According to r2SCAN, lanthanum-doped wurtzite GaN (33.3% of cation sites) ((0001) layer biaxially strained by -3%, one Ga32La16N48 quasirandom cell, no configurational averaging) (remark: the same calculation in r2SCAN+rVV10 missed its lab check) has an ε_xx^∞ (x ⊥ c) of 6.77 and an ε_zz^∞ (z ∥ c) of 6.98.

At the r²SCAN+rVV10 level, wurtzite Al0.67Sc0.33N co-doped with Zn (4.17% of cation sites) and Ti (4.17% of cation sites) (relaxed lattice parameters and positions (zero stress), one Al28Sc16Ti2Zn2N48 SQS, no configurational averaging) (remark: this method missed its lab check) shows an ε_xx^∞ (x ⊥ c) of 5.21 and an ε_zz^∞ (z ∥ c) of 5.54.